Computed values

When initially bare bixbyite In2O3(111), after replacing 10.1 O per nm² by S (1.78 nm² cell) is calculated with r2SCAN+rVV10 (remark: a rebuilt layer, which a real surface needn't reach; from a provisional projection), the arithmetic mean of the S-In ICOHP over added S atoms bonded to 3 In is -4.34 eV and the mean ICOBI per S–In bond, added S with 3 In neighbors is 0.67.
We ran r2SCAN+rVV10 on initially bare amorphous InGaZnO4, after replacing 6.0 O per nm² by S (1.16 nm² cell) (remark: a rebuilt layer, which a real surface needn't reach; from a provisional projection; one patch of a glass that a learned potential made) and found that its mean S-In ICOHP (added S bonded to 1 Ga and 2 In) is -3.38 eV, its mean S-In bond order ICOBI (added S bonded to 1 Ga and 2 In) is 0.54, its mean S-Ga ICOHP (added S bonded to 1 Ga and 2 In) is -5.78 eV and its mean S-Ga bond order ICOBI (added S bonded to 1 Ga and 2 In) is 0.82.